rev-vdW-DF2 run on Si/Ti-terminated Ti5Si3(0001) with adsorbed TiCl3 (remark: the program warned about an electronic state) finished: shortest bond from adsorbate Ti to surface Ti = 2.63 Å, shortest bond from adsorbate Ti to surface Si = 2.79 Å, shortest bond from adsorbate Cl to surface Ti = 2.44 Å, Ti-Cl bond length within the adsorbate = 2.43 Å